Computed values

Within scalar-relativistic r2SCAN, a neutral Na atom interacting with a neutral Co atom in vacuum (in the lowest electronic state located) is found to have an energy of the next electron configuration found above the lowest at 1.8 Å separation of 0.37 eV, an energy of the next electron configuration found above the lowest at 2 Å separation of 0.21 eV and an energy of the next electron configuration found above the lowest at 2.2 Å separation of 0.12 eV.

Within scalar-relativistic r2SCAN, a neutral Mn atom interacting with a neutral Ga atom in vacuum (in the lowest electronic state located) is found to have an energy of the next electron configuration found above the lowest at 1.3 Å separation of 0.69 eV, an energy of the next electron configuration found above the lowest at 1.8 Å separation of 0.95 eV, an energy of the next electron configuration found above the lowest at 2 Å separation of 0.46 eV and an energy of the next electron configuration found above the lowest at 2.2 Å separation of 0.08 eV.

Within scalar-relativistic r2SCAN, a neutral P atom interacting with a neutral Se atom in vacuum (in the lowest electronic state located) is found to have an energy of the next electron configuration found above the lowest at 0.25 Å separation of 0.40 eV, an energy of the next electron configuration found above the lowest at 0.3 Å separation of 0.05 eV, an energy of the next electron configuration found above the lowest at 0.35 Å separation of 0.51 eV, an energy of the next electron configuration found above the lowest at 0.4 Å separation of 0.63 eV, an energy of the next electron configuration found above the lowest at 0.45 Å separation of 0.60 eV and an energy of the next electron configuration found above the lowest at 0.5 Å separation of 0.58 eV.

a neutral Sc atom interacting with a neutral Xe atom in vacuum (in the lowest electronic state located) was studied in scalar-relativistic r2SCAN, where its energy of the next electron configuration found above the lowest at 0.35 Å separation equals 0.29 eV, its energy of the next electron configuration found above the lowest at 0.6 Å separation equals 0.27 eV, its energy of the next electron configuration found above the lowest at 0.9 Å separation equals 0.88 eV, its energy of the next electron configuration found above the lowest at 1 Å separation equals 0.27 eV, its energy of the next electron configuration found above the lowest at 1.1 Å separation equals 0.90 eV and its energy of the next electron configuration found above the lowest at 1.2 Å separation equals 0.27 eV.

a neutral Ar atom interacting with a neutral Bi atom in vacuum (in the lowest electronic state located) was studied in scalar-relativistic r2SCAN, where its energy of the next electron configuration found above the lowest at 0.9 Å separation equals 0.45 eV, its energy of the next electron configuration found above the lowest at 2.2 Å separation equals 0.81 eV, its energy of the next electron configuration found above the lowest at 2.4 Å separation equals 0.10 eV, its energy of the next electron configuration found above the lowest at 2.6 Å separation equals 0.45 eV and its energy of the next electron configuration found above the lowest at 2.8 Å separation equals 0.86 eV.

a neutral Ga atom interacting with a neutral Kr atom in vacuum (in the lowest electronic state located) was studied in scalar-relativistic r2SCAN, where its energy of the next electron configuration found above the lowest at 0.25 Å separation equals 0.78 eV, its energy of the next electron configuration found above the lowest at 0.4 Å separation equals 0.74 eV, its energy of the next electron configuration found above the lowest at 0.5 Å separation equals 0.78 eV, its energy of the next electron configuration found above the lowest at 0.6 Å separation equals 0.48 eV, its energy of the next electron configuration found above the lowest at 0.7 Å separation equals 0.61 eV and its energy of the next electron configuration found above the lowest at 0.8 Å separation equals 0.92 eV.

Within scalar-relativistic r2SCAN, a neutral Ne atom interacting with a neutral Ca atom in vacuum (in the lowest electronic state located) is found to have an energy of the next electron configuration found above the lowest at 1 Å separation of 0.74 eV and an energy of the next electron configuration found above the lowest at 1.1 Å separation of 0.98 eV.

a neutral O atom interacting with a neutral Ru atom in vacuum (in the lowest electronic state located) was studied in scalar-relativistic r2SCAN, where its energy of the next electron configuration found above the lowest at 0.2 Å separation equals 0.40 eV, its energy of the next electron configuration found above the lowest at 0.25 Å separation equals 0.63 eV, its energy of the next electron configuration found above the lowest at 0.3 Å separation equals 0.55 eV, its energy of the next electron configuration found above the lowest at 0.35 Å separation equals 0.29 eV, its energy of the next electron configuration found above the lowest at 0.4 Å separation equals 0.12 eV and its energy of the next electron configuration found above the lowest at 0.45 Å separation equals 0.20 eV.

a neutral N atom interacting with a neutral I atom in vacuum (in the lowest electronic state located) was studied in scalar-relativistic r2SCAN, where its energy of the next electron configuration found above the lowest at 0.4 Å separation equals 0.34 eV, its energy of the next electron configuration found above the lowest at 0.6 Å separation equals 0.76 eV, its energy of the next electron configuration found above the lowest at 0.8 Å separation equals 0.73 eV and its energy of the next electron configuration found above the lowest at 0.9 Å separation equals 0.20 eV.

Within scalar-relativistic r2SCAN, a neutral Ta atom interacting with a neutral Pt atom in vacuum (in the lowest electronic state located) is found to have an energy of the next electron configuration found above the lowest at 0.45 Å separation of 0.80 eV, an energy of the next electron configuration found above the lowest at 0.5 Å separation of 0.95 eV, an energy of the next electron configuration found above the lowest at 0.6 Å separation of 0.38 eV, an energy of the next electron configuration found above the lowest at 0.7 Å separation of 0.08 eV, an energy of the next electron configuration found above the lowest at 0.8 Å separation of 0.31 eV and an energy of the next electron configuration found above the lowest at 0.9 Å separation of 0.39 eV.

a neutral Kr atom interacting with a neutral Ta atom in vacuum (in the lowest electronic state located) was studied in scalar-relativistic r2SCAN, where its energy of the next electron configuration found above the lowest at 3 Å separation equals 0.12 eV, its energy of the next electron configuration found above the lowest at 3.25 Å separation equals 0.12 eV and its energy of the next electron configuration found above the lowest at 3.5 Å separation equals 0.07 eV.

an isolated pair of neutral Co and Ru atoms (lowest electronic state found) was studied in scalar-relativistic r2SCAN, where its energy of the next electron configuration found above the lowest at 0.3 Å separation equals 0.67 eV, its energy of the next electron configuration found above the lowest at 0.45 Å separation equals 0.98 eV, its energy of the next electron configuration found above the lowest at 0.7 Å separation equals 0.63 eV, its energy of the next electron configuration found above the lowest at 0.8 Å separation equals 0.47 eV, its energy of the next electron configuration found above the lowest at 0.9 Å separation equals 0.01 eV and its energy of the next electron configuration found above the lowest at 1 Å separation equals 0.21 eV.